crystal & symmetry & functional & modulus of rigidity [GPa] & Young's modulus [GPa] & Poisson's ratio & D$_{calc}$ [g/cm3] & bulk modulus of elasticity [GPa] & elastic anisotropy (universal index) \\
\hline
Ni2PtCu & I4/mmm & DFT-r2SCAN & 80.0 & 213 & 0.33 & 12.9 & 213 & 0.73 \\